Computed values

crystal	space group	method	result
KAgUSe3	Cmcm	r2SCAN+rVV10	effective DOS N_v (T = 300 K) 3.5e+19 cm^-3; valence-band separation E_v1 − E_v2 within the VBM spin channel 0.03 eV; splitting between the highest spin-up and highest spin-down valence states 0.92 eV
Rb3TiBr6	P21/c	r2SCAN+U+rVV10	effective DOS N_v (T = 300 K) 9.3e+20 cm^-3; valence-band separation E_v1 − E_v2 within the VBM spin channel 0.00 eV; splitting between the highest spin-up and highest spin-down valence states 1.07 eV
Fe3TiV2(PO4)6	P1	r2SCAN+U	effective DOS N_v (T = 300 K) 9.1e+20 cm^-3; valence-band separation E_v1 − E_v2 within the VBM spin channel 0.05 eV; splitting between the highest spin-up and highest spin-down valence states 2.08 eV
EuAgMo2O8	I-4	r2SCAN meta-GGA	effective DOS N_v (T = 300 K) 1.1e+21 cm^-3; valence-band separation E_v1 − E_v2 within the VBM spin channel 0.00 eV; splitting between the highest spin-up and highest spin-down valence states 0.06 eV
Sc3MoO7	C2221	r2SCAN+U	effective DOS N_v (T = 300 K) 3.4e+19 cm^-3; valence-band separation E_v1 − E_v2 within the VBM spin channel 0.24 eV; splitting between the highest spin-up and highest spin-down valence states 1.06 eV
K4PaNp3O12	C2/m	r2SCAN meta-GGA	effective DOS N_v (T = 300 K) 2.3e+21 cm^-3; valence-band separation E_v1 − E_v2 within the VBM spin channel 0.29 eV; splitting between the highest spin-up and highest spin-down valence states 0.00 eV
CsYVBr6	P312	r2SCAN+U+rVV10	effective DOS N_v (T = 300 K) 1.2e+21 cm^-3; valence-band separation E_v1 − E_v2 within the VBM spin channel 0.00 eV; splitting between the highest spin-up and highest spin-down valence states 1.63 eV
Ba3ScGa2O8	C2/m	r2SCAN meta-GGA	effective DOS N_v (T = 300 K) 1.5e+20 cm^-3; valence-band separation E_v1 − E_v2 within the VBM spin channel 0.00 eV; splitting between the highest spin-up and highest spin-down valence states 0.01 eV
GdFePoO6	P-31c	r2SCAN+U	effective DOS N_v (T = 300 K) 1.4e+20 cm^-3; valence-band separation E_v1 − E_v2 within the VBM spin channel 0.00 eV; splitting between the highest spin-up and highest spin-down valence states 0.65 eV
CaMn(SeO4)2	R-3	r2SCAN+U	effective DOS N_v (T = 300 K) 4.5e+20 cm^-3; valence-band separation E_v1 − E_v2 within the VBM spin channel 0.05 eV; splitting between the highest spin-up and highest spin-down valence states 1.48 eV
VSb4O12	P1	r2SCAN+U	effective DOS N_v (T = 300 K) 5.3e+20 cm^-3; valence-band separation E_v1 − E_v2 within the VBM spin channel 0.38 eV; splitting between the highest spin-up and highest spin-down valence states 0.45 eV
KCdMnCl6	C2/c	r2SCAN+U+rVV10	effective DOS N_v (T = 300 K) 2.6e+20 cm^-3; valence-band separation E_v1 − E_v2 within the VBM spin channel 0.00 eV; splitting between the highest spin-up and highest spin-down valence states 0.49 eV
LaFe4Cm3O12	Pm	r2SCAN+U	effective DOS N_v (T = 300 K) 4.8e+20 cm^-3; valence-band separation E_v1 − E_v2 within the VBM spin channel 0.00 eV; splitting between the highest spin-up and highest spin-down valence states 0.05 eV
Fr2NiI5	I4mm	r2SCAN+U+rVV10	effective DOS N_v (T = 300 K) 6.5e+19 cm^-3; valence-band separation E_v1 − E_v2 within the VBM spin channel 0.01 eV; splitting between the highest spin-up and highest spin-down valence states 0.03 eV
PbFe3O(PO4)3	P21/m	r2SCAN+U	effective DOS N_v (T = 300 K) 1.4e+20 cm^-3; valence-band separation E_v1 − E_v2 within the VBM spin channel 0.00 eV; splitting between the highest spin-up and highest spin-down valence states 0.11 eV
K2PtCl6-type Rb2MoBr6	-	r2SCAN+U+rVV10	effective DOS N_v (T = 300 K) 1.3e+20 cm^-3; valence-band separation E_v1 − E_v2 within the VBM spin channel 0.07 eV; splitting between the highest spin-up and highest spin-down valence states 0.10 eV
Tl2GaTiCl6	P-1	r2SCAN+U+rVV10	effective DOS N_v (T = 300 K) 1.7e+20 cm^-3; valence-band separation E_v1 − E_v2 within the VBM spin channel 0.63 eV; splitting between the highest spin-up and highest spin-down valence states 0.63 eV
double perovskite Ca2FeOsO6	-	r2SCAN+U	effective DOS N_v (T = 300 K) 3.1e+20 cm^-3; valence-band separation E_v1 − E_v2 within the VBM spin channel 0.00 eV; splitting between the highest spin-up and highest spin-down valence states 1.26 eV
CuN2F2	C2/m	r2SCAN+rVV10	effective DOS N_v (T = 300 K) 8.3e+20 cm^-3; valence-band separation E_v1 − E_v2 within the VBM spin channel 0.05 eV
PuO2(SO4)	P21/c	r2SCAN meta-GGA	effective DOS N_v (T = 300 K) 8.5e+20 cm^-3; valence-band separation E_v1 − E_v2 within the VBM spin channel 0.00 eV; splitting between the highest spin-up and highest spin-down valence states 0.09 eV
K2MoCl2F4	C2/m	r2SCAN+U	effective DOS N_v (T = 300 K) 5.7e+20 cm^-3; valence-band separation E_v1 − E_v2 within the VBM spin channel 0.00 eV; splitting between the highest spin-up and highest spin-down valence states 1.30 eV
Na2CuF4	P21/c	r2SCAN meta-GGA	effective DOS N_v (T = 300 K) 7.3e+20 cm^-3; valence-band separation E_v1 − E_v2 within the VBM spin channel 0.00 eV; splitting between the highest spin-up and highest spin-down valence states 0.67 eV
CsMgMoCl6	P312	r2SCAN+U+rVV10	effective DOS N_v (T = 300 K) 4.9e+20 cm^-3; valence-band separation E_v1 − E_v2 within the VBM spin channel 0.04 eV; splitting between the highest spin-up and highest spin-down valence states 1.01 eV
V3O(PO4)3	P21/m	r2SCAN+U	effective DOS N_v (T = 300 K) 8.1e+20 cm^-3; valence-band separation E_v1 − E_v2 within the VBM spin channel 0.00 eV; splitting between the highest spin-up and highest spin-down valence states 1.66 eV
LiTiP2O7	P21	r2SCAN+U	effective DOS N_v (T = 300 K) 1e+21 cm^-3; valence-band separation E_v1 − E_v2 within the VBM spin channel 0.00 eV; splitting between the highest spin-up and highest spin-down valence states 2.55 eV
Sr4NiTaO8	Cmmm	r2SCAN+U	effective DOS N_v (T = 300 K) 7.2e+19 cm^-3; valence-band separation E_v1 − E_v2 within the VBM spin channel 0.60 eV; splitting between the highest spin-up and highest spin-down valence states 0.70 eV
Ni(VO)2(PO4)2·4H2O	I4/m	r2SCAN+U	effective DOS N_v (T = 300 K) 3e+20 cm^-3; valence-band separation E_v1 − E_v2 within the VBM spin channel 0.02 eV; splitting between the highest spin-up and highest spin-down valence states 1.21 eV
La6PdCl11	C2/m	r2SCAN+rVV10	effective DOS N_v (T = 300 K) 1.4e+20 cm^-3; valence-band separation E_v1 − E_v2 within the VBM spin channel 0.56 eV; splitting between the highest spin-up and highest spin-down valence states 0.48 eV
CuNi9O10	P-1	r2SCAN+U	effective DOS N_v (T = 300 K) 5.8e+20 cm^-3; valence-band separation E_v1 − E_v2 within the VBM spin channel 0.86 eV; splitting between the highest spin-up and highest spin-down valence states 0.80 eV
Mn2FeMoO6	P1	r2SCAN+U	effective DOS N_v (T = 300 K) 1.6e+20 cm^-3; valence-band separation E_v1 − E_v2 within the VBM spin channel 0.48 eV; splitting between the highest spin-up and highest spin-down valence states 0.47 eV
Na2LiCrBr6	R3	r2SCAN+U+rVV10	effective DOS N_v (T = 300 K) 3.2e+20 cm^-3; valence-band separation E_v1 − E_v2 within the VBM spin channel 0.00 eV; splitting between the highest spin-up and highest spin-down valence states 0.06 eV
KNpPuCl6	P-31c	r2SCAN+rVV10	effective DOS N_v (T = 300 K) 9.5e+20 cm^-3; valence-band separation E_v1 − E_v2 within the VBM spin channel 0.00 eV